Calculated properties

EAM (force field) gives MoW (Cmmm) ((010) biaxial strain, ε = +3%) an energy relative to the unstrained cell of 41.21 meV/atom and a mean in-plane stress, positive in tension of 13.10 GPa.

PBEsol predicts that In4GaP3Sb2 (R3m) (+0.75% biaxial strain in the (0001) plane) has an energy relative to the unstrained cell of 1.007 meV/atom and a mean in-plane stress, positive in tension of 0.795 GPa.

PBEsol gives Ge2STe (R3m) ((10-10) biaxial strain, ε = +1.5%) an energy relative to the unstrained cell of 2.303 meV/atom and a mean in-plane stress, positive in tension of 1.199 GPa.

PBE gives cubic BaTiO3 (Pm-3m) (-1.6% uniaxial strain along [110]) an energy relative to the unstrained cell of 2.995 meV/atom and a uniaxial stress, positive in tension of -4.512 GPa.

LDA predicts that SbBiN2O (Cc) (+5.4% shear strain between [010] and [001]) has an energy relative to the unstrained cell of 3.912 meV/atom and a shear stress of 1.456 GPa.

PET-OMat-S (machine-learned potential) gives GaIn3O6 (R3) ((0001) biaxial strain, ε = +0.75%) an energy relative to the unstrained cell of 1.358 meV/atom and a mean in-plane stress, positive in tension of 2.283 GPa.

PBEsol predicts that cuprous sulfide (P43212) (+0.5% uniaxial deformation along [110]) has an energy relative to the unstrained cell of 0.087 meV/atom and a uniaxial stress, positive in tension of 0.411 GPa.

EAM (force field) predicts that AlCo3 (P-3m1) (-3% axial strain along [11-20] at fixed cross-section) has an energy relative to the unstrained cell of 4.830 meV/atom and a uniaxial stress, positive in tension of -4.883 GPa.

PBE predicts that HfZrO4 (P-4m2) (-1.6% biaxial strain in the (001) plane) has an energy relative to the unstrained cell of 10.67 meV/atom and a mean in-plane stress, positive in tension of -9.216 GPa.

PET-OMat-S (machine-learned potential) gives MgSe2Zn (R-3m) (+1% uniaxial deformation along [0001]) an energy relative to the unstrained cell of 0.542 meV/atom and a uniaxial stress, positive in tension of 0.862 GPa.

GFN1-xTB (tight binding) gives Al3AsP2 (P3m1) (-1.5% uniaxial deformation along [1-100]) an energy relative to the unstrained cell of 1.421 meV/atom and a uniaxial stress, positive in tension of -1.412 GPa.

PET-OMAD-S (machine-learned potential) predicts that Cu3Ni3Sn2 (P-6m2) (shear strain of +1.5% between the [11-20] and [1-100] directions) has an energy relative to the unstrained cell of 0.395 meV/atom and a shear stress of 0.653 GPa.

PBE predicts that GeO8Si2Sn (Pm) (+2% equibiaxial strain in (010), other strain components zero) has an energy relative to the unstrained cell of 10.07 meV/atom and a mean in-plane stress, positive in tension of 8.241 GPa.

MACE-MPA-0 (machine-learned potential) predicts that Sr2RuNbO6 (I4/m) (+2.25% biaxial strain in the (001) plane, other dimensions held) has an energy relative to the unstrained cell of 12.87 meV/atom and a mean in-plane stress, positive in tension of 6.676 GPa.

CHGNet 0.3.0 (machine-learned potential) predicts that BrFMg (P63/mmc) (-1.2% uniaxial deformation along [1-100]) has an energy relative to the unstrained cell of 0.071 meV/atom and a uniaxial stress, positive in tension of -0.095 GPa.

BKS (force field) gives rutile-type silicon dioxide (shear strain of +6.75% between the [001] and [110] directions) an energy relative to the unstrained cell of 29.95 meV/atom and a shear stress of 18.64 GPa.

MACE-MPA-0 (machine-learned potential) predicts that zinc silicon nitride (R3m) ((0001) biaxial strain, ε = +1%) has an energy relative to the unstrained cell of 2.447 meV/atom and a mean in-plane stress, positive in tension of 3.555 GPa.

LDA gives ClCsO3 (Pmn21) ((100) biaxial strain, ε = +1.5%) an energy relative to the unstrained cell of 1.242 meV/atom and a mean in-plane stress, positive in tension of 0.737 GPa.

PET-OMat-S (machine-learned potential) predicts that Al2GaIn3N6 (P3m1) ((10-10) biaxial strain, ε = +1%) has an energy relative to the unstrained cell of 2.394 meV/atom and a mean in-plane stress, positive in tension of 2.802 GPa.

MACE-MPA-0 (machine-learned potential) predicts that C2Mn5 (C2/c) ((001) biaxial strain, ε = +3%) has an energy relative to the unstrained cell of 17.14 meV/atom and a mean in-plane stress, positive in tension of 9.661 GPa.

LDA gives SnSiC2 (P-4m2) (+1% biaxial strain in the (100) plane) an energy relative to the unstrained cell of 3.269 meV/atom and a mean in-plane stress, positive in tension of 4.219 GPa.

PBEsol gives an ultrathin sheet of molybdenum ditelluride (-0.5% in-plane biaxial strain) an energy relative to the unstrained cell of 0.768 meV/atom and a mean in-plane stress, positive in tension of -0.573 N/m.

MACE-MPA-0 (machine-learned potential) predicts that c-boron phosphide ((110) biaxial strain, ε = +1.2%) has an energy relative to the unstrained cell of 3.599 meV/atom and a mean in-plane stress, positive in tension of 4.064 GPa.

PET-MAD-S 1.6 (machine-learned potential) predicts that Ag2F5Na3 (Immm) (+2% axial strain along [001] at fixed cross-section) has an energy relative to the unstrained cell of 1.373 meV/atom and a uniaxial stress, positive in tension of 1.590 GPa.